First-principles data

compound  system  theory  remark  log10 of the first-order rate constant for reaction of the adsorbed species, in s⁻¹, at 250 °C
amorphous Si3N4 film surface with NH2 and NH site densities of 4.3 and 4.3 nm⁻², respectively  reaction [C2H3O2]* + Hf(MeCp)2Me(OMe) → Me* + [C2H3O2]Hf(MeCp)2(OMe) (Hf(MeCp)2Me(OMe) = methoxo(methyl)bis(methylcyclopentadienyl)hafnium) at a full inhibitor layer of acetic acid (bound by AcOH + NH2* → C2H3O2* + NH3; 4.3 per nm²), 1.16 nm² slab cell, gas phase at 10 Pa  transition-state theory on rev-vdW-DF2//r²SCAN+rVV10  not checked against measurements; an unconfirmed saddle; its edge-sharing tetrahedra may be unusually reactive; one patch of a glass that a learned potential made; the slab has a lower form; with estimated vibrations  -18.2
amorphous WO3 with 4.1 OH per nm² (a model of tungsten's native oxide)  reaction HfCp(OMe)3 → Hf(C5H5)(OMe)2* + OMe* (HfCp(OMe)3 = (cyclopentadienyl)trimethoxohafnium), 1.46 nm² cell, gas at 10 Pa  transition-state theory on rev-vdW-DF2//r²SCAN+rVV10  this method missed its lab check on sticking probabilities; a lower path may exist; a structure isn't fully relaxed; one patch of a glass that a learned potential made; other bonds change too; the adsorbed molecule has a nearly broken bond; with estimated vibrations  8.7
a-HfO2 (6.7 OH/nm²)  reaction [I]* + HfCp(NMe2)3 → NMe2* + [I]Hf(C5H5)(NMe2)2 (HfCp(NMe2)3 = (cyclopentadienyl)tris(dimethylamido)hafnium) at a full inhibitor layer of iodoethane (bound by EtI → C2H5* + I*; 1.7 per nm²), less one molecule per cell,, 1.19 nm² slab cell, gas phase at 10 Pa  transition-state theory on rev-vdW-DF2//r²SCAN+rVV10  not checked against measurements; one patch of a glass that a learned potential made; with estimated vibrations  -3.3
amorphous SiO2 with 4.1 OH per nm²  reaction O-[C3H9Si]* + AlMe3 → O-AlMe2* + [C3H9Si]Me (AlMe3 = trimethylaluminium) at a full inhibitor layer of (dimethylamino)trimethylsilane (bound by SiMe3(NMe2) + H* → SiC3H9* + C2H7N; 2.8 per nm²), less one molecule per cell,, 1.45 nm² cell, gas at 10 Pa  transition-state theory on rev-vdW-DF2//r²SCAN+rVV10  not checked against measurements; one patch of a glass that a learned potential made; the slab has a lower form; with estimated vibrations  -7.7